Simulation summary

compound	system	functional	remark	result
vapor-phase ligand metathesis of TiBr4 with BH3 giving TiHBr3 and BH2Br	-	PW6B95-D3(BJ)//ωB97X-D3(BJ)	not checked against measurements	ΔHr(T = 298 K) 87.0 kJ/mol
gas-phase reaction BMe2(O2CH) → BHMe2 + CO2	-	PBE0-D3(BJ)	not checked against measurements	298 K reaction enthalpy 81.7 kJ/mol; reaction entropy at 298 K and 1 bar 172 J/(mol K)
gas-phase insertion pathway from BBr3 + SiCl2 to BBr2SiBrCl2	-	CCSD(T)//ωB97X-D3(BJ)	-	ΔHr(T = 298 K) -156.3 kJ/mol
gas-phase reaction TeHF → Te + HF	-	ωB97M-V//PBE0-D3(BJ)	not checked against measurements; spin-orbit coupling is treated only roughly	298 K reaction enthalpy 42.0 kJ/mol; ΔG_rxn at 298 K and 1 bar 14 kJ/mol; ΔG_rxn at 500 K and 1 bar -6 kJ/mol; ΔG_rxn at 700 K and 1 bar -26 kJ/mol
the gas-phase reaction Zn(C2H5)Cl → ZnHCl + C2H4	-	ωB97M-V//PBE0-D3(BJ)	not checked against measurements	ΔHr(T = 298 K) 104.2 kJ/mol
silyl-transfer reaction Si(CH3)4 + Si2H6 → CH3Si(CH3)2SiH3 + SiH3CH3 in the gas phase	-	CCSD(T)//ωB97X-D3(BJ)	not checked against measurements	ΔHr(T = 298 K) 9.0 kJ/mol
gas-phase oxidative addition Ir(MeCp) + HI → IrH(MeCp)I	-	PBE0-D3(BJ)//ωB97X-D3(BJ)	the same calculation in ωB97M-V missed its lab check on transition metals' reaction enthalpies; strong spin-orbit coupling is left out	ΔHr(T = 298 K) -386.1 kJ/mol
gas-phase reaction TiI4 → TiI3 + I	-	ωB97M-V//PBE0-D3(BJ)	not checked against measurements; unsure, as CCSD(T) disagrees	ΔHr(T = 298 K) 189.7 kJ/mol
gas-phase reaction CH3NC(CH3)NCH2 → CH3CNCH3 + CH2N	-	rev-vdW-DF2//PBE0-D3(BJ)	not checked against measurements	ΔHr(T = 298 K) 304.4 kJ/mol
the gas-phase protolysis Ru(EtCp)2 + HCl → Ru(EtCp)Cl + EtCpH	EtCpH: 1-ethylcyclopentadiene	r2SCAN-D4//ωB97X-D3(BJ)	the same calculation in ωB97M-V missed its lab check on transition metals' reaction enthalpies	ΔHr(T = 298 K) 180.1 kJ/mol
gas-phase reaction of Zn(C2H5)2 with CH3CH(CH3)OH to form Zn(CH3CH(CH3)O)(C2H5) by proton transfer and C2H6 elimination	-	PW6B95-D3(BJ)//ωB97X-D3(BJ)	-	ΔHr(T = 298 K) -80.2 kJ/mol
gas-phase reaction Si(CH3)3(OCH3) + C6H5OH → Si(CH3)3(OC6H5) + CH3OH	second reactant: a molecular model of a phenolic hydroxyl; surface modeled: an oxidised carbon mask, or a resist	PW6B95-D3(BJ)//ωB97X-D3(BJ)	not checked against measurements	ΔHr(T = 298 K) 0.6 kJ/mol
gas-phase reaction Si(NHtBu)(NMe2)3 → Si(NH2)(NMe2)3 + Me2C=CH2	-	PBE0-D3(BJ)	not checked against measurements	298 K reaction enthalpy 67.7 kJ/mol; reaction entropy at 298 K and 1 bar 202 J/(mol K)
the gas-phase reaction AlH2(acac) → AlH2 + acac	acac: acetylacetonate	PBE0-D3(BJ)	not checked against measurements	ΔHr(T = 298 K) 557.0 kJ/mol; reaction entropy at 298 K and 1 bar 198 J/(mol K)
vapor-phase ligand metathesis of BCl3 with Al(CH3)3 giving BCl2CH3 and Al(CH3)2Cl	-	CCSD(T)//ωB97X-D3(BJ)	not checked against measurements	ΔHr(T = 298 K) -114.7 kJ/mol
gas-phase reaction of ScCl3 with (CH3)3CNH2 to form Sc((CH3)3CNH)Cl2 by proton transfer and HCl elimination	-	CCSD(T)//ωB97X-D3(BJ)	the same calculation in ωB97M-V missed its lab check on transition metals' reaction enthalpies	ΔHr(T = 298 K) 75.3 kJ/mol
vapor-phase ligand metathesis of TaI5 with SiH2Cl2 giving TaClI4 and SiH2ClI	-	PBE0-D3(BJ)//ωB97X-D3(BJ)	not checked against measurements	ΔHr(T = 298 K) 1.0 kJ/mol
gas-phase reaction Al(CH3)BrCl → Al(CH3)Cl + Br	-	r2SCAN-D4//PBE0-D3(BJ)	not checked against measurements	ΔHr(T = 298 K) 420.5 kJ/mol
gas-phase reaction Sc(Me-amd)3 → Sc(CH3NC(CH3)NCH2)(Me-amd)2 + H	Me-amd: N,N'-dimethylacetamidinate	r2SCAN+rVV10//PBE0-D3(BJ)	not checked against measurements	ΔHr(T = 298 K) 334.3 kJ/mol
the gas-phase reaction W((CH3)3CN)2(N(CH3)2)2 → W((CH3)3CN)2(CH3NCH2) + HN(CH3)2	-	r2SCAN+rVV10//PBE0-D3(BJ)	not checked against measurements; a species has a lower, rearranged form	ΔHr(T = 298 K) 270.7 kJ/mol
gas-phase reaction Al(nPr)Cl2 → AlHCl2 + propene	-	r2SCAN-D4//PBE0-D3(BJ)	not checked against measurements	298 K reaction enthalpy 125.0 kJ/mol
the gas-phase reaction cymene → cyclo[C(CH3)CHCHC(CHCH3)CHCH] + CH3	cymene: p-cymene	rev-vdW-DF2//PBE0-D3(BJ)	-	ΔHr(T = 298 K) 303.7 kJ/mol
the gas-phase reaction MoCl5 + cyclo[CH2SiH2CH2SiH2] → Mo(CH2SiH2CH2SiH2Cl)Cl4	second reactant: a molecular model of a carbosilane ring of two Si; surface modeled: a low-k organosilicate	PW6B95-D3(BJ)//ωB97X-D3(BJ)	not checked against measurements	ΔHr(T = 298 K) -122.1 kJ/mol
gas-phase reaction WCl5 + H2O → WCl4(OH) + HCl	-	CCSD(T)//PBE0-D3(BJ)	not checked against measurements; spin-orbit coupling is treated only roughly	298 K reaction enthalpy -11.6 kJ/mol
the gas-phase abstraction TaF5 + SiCl3 → TaF4 + SiCl3F	-	PBE0-D3(BJ)//ωB97X-D3(BJ)	the same calculation in ωB97M-V missed its lab check on transition metals' reaction enthalpies; strong spin-orbit coupling is left out	ΔHr(T = 298 K) -55.0 kJ/mol
oxidative addition reaction RhCl3 + SiH4 → RhH(SiH3)Cl3 in the gas phase	-	r2SCAN-D4//ωB97X-D3(BJ)	the same calculation in ωB97M-V missed its lab check on transition metals' reaction enthalpies; a ground state's spin is unsure; a species has a lower, rearranged form; the bond is only partly broken in the product	ΔHr(T = 298 K) -89.4 kJ/mol
oxidative addition reaction CuI + SiH2Cl2 → CuH(SiHCl2)I in the gas phase	-	ωB97M-V//ωB97X-D3(BJ)	this method missed its lab check on transition metals' reaction enthalpies; a species has a lower, rearranged form; a species is a high-lying triplet, not what would really form	ΔHr(T = 298 K) 208.8 kJ/mol; Gibbs free energy of reaction at 100 °C and 1 bar 251.2 kJ/mol; Gibbs free energy of reaction at 200 °C and 1 bar 263.5 kJ/mol; Gibbs free energy of reaction at 300 °C and 1 bar 275.7 kJ/mol; Gibbs free energy of reaction at 400 °C and 1 bar 287.7 kJ/mol
gas-phase proton-transfer reaction SiCl4 + HI → SiCl3I + HCl	-	ωB97M-V//ωB97X-D3(BJ)	-	ΔHr(T = 298 K) 22.0 kJ/mol; Gibbs free energy of reaction at 100 °C and 1 bar 17.8 kJ/mol; Gibbs free energy of reaction at 200 °C and 1 bar 16.9 kJ/mol; Gibbs free energy of reaction at 300 °C and 1 bar 15.9 kJ/mol; Gibbs free energy of reaction at 400 °C and 1 bar 15.0 kJ/mol
gas-phase reaction cyclo[C(CHCH3)CHCHCHCH] → cyclo[C(CCH2)CHCHCHCH] + H2	-	ωB97M(2)//PBE0-D3(BJ)	not checked against measurements	ΔHr(T = 298 K) 177.3 kJ/mol
gas-phase reaction Ir(Me-amd)(C2H4)2 + H2 → IrH(C2H4)2 + HMe-amd	Me-amd: N,N'-dimethylacetamidinato	ωB97M-V//PBE0-D3(BJ)	not checked against measurements	298 K reaction enthalpy 108.0 kJ/mol; ΔG_rxn at 298 K and 1 bar 86 kJ/mol; ΔG_rxn at 500 K and 1 bar 69 kJ/mol; ΔG_rxn at 700 K and 1 bar 53 kJ/mol
gas-phase reaction ZrCl3(NEt2) → ZrCl3(NHEt) + C2H4	-	PBE0-D3(BJ)	not checked against measurements	298 K reaction enthalpy 98.1 kJ/mol; reaction entropy at 298 K and 1 bar 170 J/(mol K)
gas-phase reaction Zr(OMe)3(OiPr) → Zr(OH)(OMe)3 + propene	-	CCSD(T)//PBE0-D3(BJ)	not checked against measurements	298 K reaction enthalpy 67.7 kJ/mol